First-principles data

SevenNet-0 (machine-learned potential) gives trigonal Al2Mn3PdZr2 (P3m1, no. 156) an average volume per atom of 16 Å³/atom. DFT (r2SCAN) predicts that monoclinic Ag3NiAl2 (C2/m, no. 12) has an average volume per atom of 15 Å³/atom.